First-principles data

Compound & Space group & Theory & E$_{onset}$ (direct absorption, α = 1/μm) [eV] & Calculated absorption onset energy minus bandgap [eV] & E$_{onset}$ (direct absorption, α = 10/μm) [eV] & Direct contribution to the absorption coefficient at 589 nm [per μm] & Theoretical maximum power conversion efficiency of a 0.5 μm thick solar cell from direct absorption [%] \\
\hline
TlFeI$_{3}$ (thallium iron iodide) & Pnma & r2SCAN+U+rVV10 shifted to the HSE06 gap & 3.28 & 0.48 & 3.63 & 0.00 & 2.1 \\
hexagonal BaBr$_{2}$ & P-62m & r2SCAN+rVV10 shifted to the HSE06 gap & 5.71 & 0.78 & 6.23 & 0.00 & 0.0 \\